{"compound": "TiF4 adsorbed on hydroxylated monoclinic HfO2(-111), with 2.3 terminal OH and 2.3 bridging OH per nm²", "system": "coverage 0.76 per nm², intact", "method": "r²SCAN+rVV10", "remark": "distant slab atoms move, so it may depend on the cell's size", "shortest F-Hf bond length between adsorbate and surface [angstrom]": 2.13, "shortest Ti-O bond length between adsorbate and surface [angstrom]": 2.00, "length of the shortest O-H···F H-bond, measured from the surface H atom to the acceptor [angstrom]": 1.74, "largest change in Ti-F bond length on adsorption [angstrom]": 0.211}
{"compound": "bare amorphous InGaZnO4", "system": "N atom (bonded to 2 H and N, and to Zn of the surface; donating an H bond to O; one of 2 alike) of intact adsorbed N2H4, coverage 0.86 per nm²", "method": "HSE06 ΔSCF on r²SCAN+rVV10 geometries", "remark": "not checked against measurements; one small patch, and a learned potential made the glass", "N 1s BE shift (reference: N attached to N and 2 H in N2H4 vapor) [eV]": 1.70}
{"compound": "bare TiN(100)", "system": "reaction MoCl5 → MoCl4* + Cl* at a full inhibitor layer of aniline (bound by aniline → C6H6N* + ½ H2; 4.5 per nm²), less one molecule per cell,, 1.78 nm² cell, gas at 10 Pa", "method": "transition-state theory on rev-vdW-DF2//r²SCAN+rVV10", "remark": "not checked against measurements; from a constrained structure, not a true saddle; the adsorbed precursor is ionized, so this holds only at about one per cell; the top may be a constrained point on the way into the layer; with estimated vibrations", "Arrhenius activation energy at 400 °C, relative to the adsorbed state [eV]": 0.35, "common logarithm of the forward reaction rate coefficient (per second, from the adsorbed state) at 400 °C": 9.5}
{"compound": "germanium dangling bond with two Si back-bonds and one Ge back-bond near the SiO2/Si0.25Ge0.75(001) interface, Si0.25Ge0.75 relaxed", "system": "1.4 Å into the Si0.25Ge0.75 from interface 1, total charge 0, reaction: Ge• + H2 → Ge-H + H", "method": "HISS", "remark": "one path at one site in one model; the released atom ends up bonded, not free; the same calculation in HSE06 missed its lab check", "ΔE‡ (forward) [eV]": 1.38, "activation energy for the reverse reaction, E_a,r [eV]": 1.16, "energy of reaction (final minus initial state) [eV]": 0.22}
{"compound": "the aqueous equilibrium [SiF4(OH)2]²⁻ + HF ⇌ [SiF5(OH)]²⁻ + H2O", "method": "PBE0-D3(BJ)/SMD//B3LYP-D4 with no outer waters", "remark": "not checked against measurements, and ωB97M-V/SMD's mean absolute error on binding constants is 8.1 log units", "log10 equilibrium constant (25 °C)": 11.7}
{"compound": "Si", "system": "B interstitial (B_i), charge 0, spin 1/2, about Cs symmetry, nucleus: Si with 4 Si at 2.32 to 2.35 Å, 6.67 Å from the atom with the most spin", "method": "r²SCAN on HSE06 geometries", "remark": "this charge is never the stable one; the isotropic part lacks core polarization", "Fermi-contact hyperfine coupling a for silicon-29 [MHz]": -18.1, "²⁹Si dipolar hyperfine coupling T (A∥ = a_iso + 2T) [MHz]": -1.84}
{"compound": "zinc-blende GaAs", "space_group": "F-43m", "system": "Zr on Ga's site, charge +1, no free-carrier scattering, 1e20 defects/cm³", "method": "HSE06 (partly with r²SCAN force constants) + T-matrix and Boltzmann transport", "remark": "the same calculation in r2SCAN missed its lab check on dopants that give free carriers; from a small supercell, whose images affect the defect strongly", "mean phonon-defect scattering rate at 0.5 THz (mass perturbation only) [ns⁻¹]": 0.0010, "mean phonon-defect scattering rate at 1 THz (mass perturbation only) [ns⁻¹]": 0.021, "mean phonon-defect scattering rate at 1.5 THz (mass perturbation only) [ns⁻¹]": 0.18, "mean phonon-defect scattering rate at 2 THz (mass perturbation only) [ns⁻¹]": 1.8, "mean phonon-defect scattering rate at 3 THz (mass perturbation only) [ns⁻¹]": 3.1, "mean phonon-defect scattering rate at 4 THz (mass perturbation only) [ns⁻¹]": 0.51}
{"compound": "gas-phase reaction ZnBr2 + HF → ZnFBr + HBr", "method": "PBE0-D3(BJ)", "remark": "not checked against measurements; the saddle lies below the separated products; the barrier from the reactants' complex may be much higher", "enthalpy of activation, ΔH‡, at T = 298 K for a single step, with separated reactants as the zero of enthalpy [kJ mol⁻¹]": 48.1, "single-step activation entropy from isolated reactants at T = 298 K, p = 1 bar [J/(mol K)]": -114}
{"compound": "non-crystalline Al3O3N", "system": "reaction Al-O + H2O → Al-OH + H-O of one molecule with one Al-O bond, one site chosen for a low TS energy: bond length 1.85 Å, Al under attack bound to 4 O and 1 N, departing O bound to 3 Al at 132° and 139° from the bond", "method": "PBE0-D3(BJ) on r²SCAN+rVV10 geometries", "remark": "a learned potential made the glass; a higher saddle may lie on the way", "calculated transition-state band gap at Γ [eV]": 5.41}
{"compound": "H-transfer step from adsorbed CCHCHCHCC to the Mo(111) surface, CCHCHCHCC* → CCCHCHCC* + H*", "method": "rev-vdW-DF2", "remark": "this method missed its lab check", "intrinsic activation energy of the surface step, from the adsorbed reactant [eV]": 0.62}
{"compound": "W(110) (clean surface)", "system": "tetrakis(dimethylamido)hafnium adsorbed on a full inhibitor layer of 1,2-ethanedithiol (bound by ethanedithiol → C2H4* + 2 S* + H2; 2.0 per nm²), less one molecule per cell,, surface cell area 1.48 nm²", "method": "transition-state theory on rev-vdW-DF2//r²SCAN+rVV10", "remark": "not checked against measurements; with estimated vibrations", "Arrhenius activation energy of molecular desorption at 250 °C [eV]": 1.30, "log10 k_des (k_des in s⁻¹) for desorption of the intact molecule at 150 °C": 8.2, "log10 k_des (k_des in s⁻¹) for desorption of the intact molecule at 250 °C": 11.2}
{"compound": "amorphous In-Zn oxide (In:Zn = 1:3)", "system": "O atom (bonded to 2 In and 2 Zn; 3.69 Å from the defect) at an O vacancy holding one H (charge +1; as H on metal; the missing O was bonded to 4 Zn; nearest metals Zn at 1.7 Å, Zn at 2.0 Å, Zn at 2.4 Å, Zn at 2.6 Å and Zn at 3.4 Å)", "method": "r2SCAN", "remark": "such values missed their lab check; a learned potential made the glass; includes a lasting rearrangement of the glass", "NQCC C_Q for ¹⁷O [MHz]": 1.99, "asymmetry parameter η of the electric field gradient tensor": 0.29}